DFT results

amorphous InGaZnO4 (cooled at 270 K/ps), O atom (bonded to 3 In and 1 Ga; 2.74 Å from the defect) at an O vacancy holding one H (charge +1; as H on metal; the missing O was bonded to 2 In and 1 Ga; nearest metals Ga at 1.9 Å, In at 2.1 Å, In at 2.5 Å, Ga at 3.5 Å and In at 3.5 Å); HSE06 on r2SCAN geometries (remark: such values missed their lab check; a learned potential made the glass); quadrupole coupling C_Q of ¹⁷O 3.35 MHz